Computed values

crystal, space group, theory, formation energy [eV per atom]
Ac3Al2RhO9, P-3m1, DFT-r2SCAN, -3.18
Bi4 Pd6 Sr1, P6̄m2, DFT-r2SCAN, -0.36
Mn3NpO6F2, C2/m, r²SCAN+U, -2.56
Au1 Ba4, Pm3̄m, DFT-r2SCAN, -0.34
Hg2 Sr1, Imma, DFT-r2SCAN, -0.56
As1 Cl6 Fr1, C2/c, r²SCAN+rVV10, -1.14
Cl5 Hg2 Nb1, I4mm, r²SCAN+rVV10, -1.12
As1 Mn1 Ru1, Pnma, DFT-r2SCAN, -0.36
Ni2 Rh7, P3̄1m, DFT-r2SCAN, 0.04
Ba2 Cu1 Ir1 O6, I4/mmm, DFT-r2SCAN, -1.79
Cr1 Mo1 V2, P4/mmm, DFT-r2SCAN, -0.04
Ca1 F6 Ru1, C2/m, r²SCAN+rVV10, -2.83
Pt1 S1 Si1, P2₁3, DFT-r2SCAN, -0.79
Ag2 Al1 Zn1, Imm2, DFT-r2SCAN, -0.02
Ga1 S4 Sc6, Cmcm, DFT-r2SCAN, -1.70
ThSnCl6, P-31c, r²SCAN+rVV10, -2.00
Fe2 Pd3, I4/mmm, DFT-r2SCAN, -0.14
Ni2 Pd1, Fd3̄m, DFT-r2SCAN, 0.07
Br6 Cs2 Mn1 Pd1, Fm3̄m, r²SCAN+U+rVV10, -1.33
Br2 I4 Pt1 Rb2, I4/mmm, r²SCAN+rVV10, -0.99
C3HO6Tb, Pnma, r²SCAN+rVV10, -1.84
K2 Pa2 Te6 U1, C2/m, r²SCAN+rVV10, -1.14
Ge1 Ni8 P2, Immm, DFT-r2SCAN, -0.34
Ba5 H1 P3, P6₃/mcm, r²SCAN+rVV10, -1.19